* gaseous ZnMe(hmds), name: (bis(trimethylsilyl)amido)(methyl)zinc: ωB97X-D3(BJ) center-to-ligand Zn-C separation 1.930 Å, r(Zn-N) 1.831 Å, angle C-Zn-N 180 deg
* CH₃N(CH₂)CH₃ adsorbed on NiAl(110) exposing both Al and Ni atoms: rev-vdW-DF2 (remark: this method missed its lab check) E_form (ref. CH₄(g), NH₃(g), H₂(g)) 2.40 eV
* Ge in place of one Al atom 2.5 Å below the Al/Sc-terminated Al3Sc(111) surface: BEEF-vdW on rescaled rev-vdW-DF2 geometries (remark: the same calculation in rev-vdW-DF2 missed its lab check on pure metals) reaction energy ΔE for host + Ge(s) → Ge-substituted host + Al(s) -0.04 eV, energy of segregation from the corresponding site 4.9 Å deep to this site (negative if favorable) -0.16 eV
* TaSi₂ (space group P6₂22, hexagonal), magnesium diffusing by the vacancy mechanism, on the Si sublattice, in a pair with one Si vacancy: optB86b-vdW on r2SCAN geometries (remark: not checked against measurements; activation energies built on it missed their lab check) energy barrier for migration parallel to [001] 0.88 eV, E_m (3D), upper bound 1.27 eV, peak energy of the highest impurity–vacancy exchange step, measured from the most strongly bound impurity–vacancy pair 0.46 eV